First-principles data

Ba₅Bi₂Sb (barium bismuth antimonide) [Pbam] | r2SCAN+rVV10 | shortest Ba–Sb distance 3.37 Å | shortest Ba–Bi distance 3.65 Å
Li₂PbCeSe₄ (lithium lead cerium selenide) [P2/m] | DFT-r2SCAN | shortest Ce–Se distance 2.82 Å | shortest Li–Se distance 2.82 Å | shortest Pb–Se distance 3.02 Å
Sc3FeAg [P21/m] | DFT-r2SCAN | NN Fe–Fe separation 2.30 Å | shortest Sc–Fe distance 2.71 Å | shortest Sc–Ag distance 2.81 Å
Ba2AuGa [P21/m] | DFT-r2SCAN | shortest Au–Ga distance 2.64 Å | shortest Ba–Au distance 3.33 Å | shortest Ba–Ga distance 3.35 Å
ScMnCo [Imma] | DFT-r2SCAN | NN Co–Co separation 2.49 Å | shortest Mn–Co distance 2.50 Å | shortest Sc–Co distance 2.81 Å
Mg₁₁Cu₄Zn₉ intermetallic [Cmmm] | DFT-r2SCAN | shortest Mg–Cu distance 2.59 Å | shortest Cu–Zn distance 2.65 Å | shortest Mg–Zn distance 2.82 Å
Cs₃CeU₂S₆ (cesium cerium uranium sulfide) [C2/m] | r2SCAN+rVV10 | shortest U–S distance 2.84 Å | shortest Ce–S distance 2.88 Å | shortest Cs–S distance 3.48 Å
CeAm₃O₈ (cerium americium oxide) [R3̄m] | DFT-r2SCAN | shortest Am–O distance 2.31 Å | shortest Ce–O distance 2.34 Å
Ca₃Pd₅Ga₆ intermetallic [Pmmn] | DFT-r2SCAN | shortest Pd–Ga distance 2.55 Å | shortest Ca–Pd distance 2.97 Å | shortest Ca–Ga distance 2.99 Å
Sc₅Mg intermetallic [P4/mmm] | DFT-r2SCAN | shortest Sc–Mg distance 3.21 Å | NN Sc–Sc separation 3.23 Å
Fe4CoAl [P4/mmm] | DFT-r2SCAN | NN Fe–Fe separation 2.48 Å | shortest Fe–Co distance 2.49 Å | shortest Fe–Al distance 2.51 Å
CoV₃O₈ (cobalt vanadium oxide) [P1] | r2SCAN+U | shortest V–O distance 1.61 Å | shortest Co–O distance 1.96 Å
CdTiO3 [Pna21] | DFT-r2SCAN | shortest Ti–O distance 1.88 Å | shortest Cd–O distance 2.25 Å
Cr(SO₄)₂Br [C2/m] | r2SCAN+U+rVV10 | shortest S–O distance 1.45 Å | shortest Cr–O distance 1.94 Å | shortest Br–O distance 2.88 Å
Tl₂ErBr₅ (thallium erbium bromide) [C2/c] | r2SCAN+rVV10 | shortest Er–Br distance 2.71 Å | shortest Tl–Br distance 3.16 Å
Ca₂TaPt₄Ge₃ (calcium tantalum platinum germanide) [P4̄m2] | DFT-r2SCAN | shortest Pt–Ge distance 2.45 Å | shortest Ta–Pt distance 2.58 Å | shortest Ca–Ge distance 3.12 Å
platinum dialuminide [Pnma] | DFT-r2SCAN | shortest Pt–Al distance 2.52 Å
C₁₀H₁₂Ag₂N₂O₆S₈ [P2₁/c] | r2SCAN+rVV10 | shortest C–H distance 1.09 Å | shortest O–N distance 1.25 Å | NN C–C separation 1.35 Å | shortest C–S distance 1.74 Å | shortest Ag–O distance 2.41 Å
Mn₂Ga₂Sn intermetallic [C2/m] | DFT-r2SCAN | shortest Mn–Ga distance 2.53 Å | shortest Mn–Sn distance 2.68 Å
CrZn₃ intermetallic [Cmcm] | DFT-r2SCAN | NN Zn–Zn separation 2.67 Å | shortest Cr–Zn distance 2.69 Å
NaPaOS₂ [Cmcm] | DFT-r2SCAN | shortest Pa–O distance 2.14 Å | shortest Na–S distance 2.75 Å
magnesium metal [I4/mmm] | DFT-r2SCAN | NN Mg–Mg separation 3.08 Å
MgNb₅Rh₆ intermetallic [P2/m] | DFT-r2SCAN | shortest Mg–Rh distance 2.67 Å | shortest Nb–Rh distance 2.67 Å
Zr₁₁Co₄Ga₉ intermetallic [Cmmm] | DFT-r2SCAN | shortest Zr–Co distance 2.53 Å | shortest Co–Ga distance 2.63 Å | shortest Zr–Ga distance 2.84 Å
Rb₂Ag₂ZrSe₂S₂ [C2] | r2SCAN+rVV10 | shortest Zr–S distance 2.42 Å | shortest Zr–Se distance 2.55 Å | shortest Ag–S distance 2.57 Å | shortest Rb–S distance 3.47 Å
C₂₂H₂₄CdCl₂N₈O₂S₂ [P1̄] | r2SCAN+rVV10 | shortest O–H distance 0.98 Å | shortest C–H distance 1.08 Å | shortest C–N distance 1.30 Å | NN C–C separation 1.39 Å | shortest C–S distance 1.72 Å | shortest H–Cl distance 2.17 Å
HfPdZn₄ intermetallic [P6/mmm] | DFT-r2SCAN | NN Zn–Zn separation 2.47 Å | shortest Pd–Zn distance 2.82 Å | shortest Hf–Pd distance 2.87 Å
ZrPt₂Cu intermetallic [P4/mmm] | DFT-r2SCAN | NN Pt–Pt separation 2.65 Å | shortest Pt–Cu distance 2.74 Å | shortest Zr–Cu distance 2.79 Å
BaAg₂SnSe₂S₂ [C2] | r2SCAN+rVV10 | shortest Sn–S distance 2.40 Å | shortest Ag–S distance 2.51 Å | shortest Sn–Se distance 2.53 Å | shortest Ag–Se distance 2.54 Å | shortest Ba–S distance 3.33 Å
LaMgFe₂Al₇ intermetallic [Pbam] | DFT-r2SCAN | shortest Fe–Al distance 2.31 Å | shortest Mg–Fe distance 2.61 Å | shortest La–Al distance 3.20 Å
CsCrPuO₆ (cesium chromium plutonium oxide) [Imma] | r2SCAN+U | shortest Cr–O distance 1.79 Å | shortest Pu–O distance 1.95 Å | shortest Cs–O distance 3.15 Å
SrAsSe₂F [P4/nmm] | r2SCAN+rVV10 | shortest As–Se distance 2.35 Å | shortest Sr–F distance 2.46 Å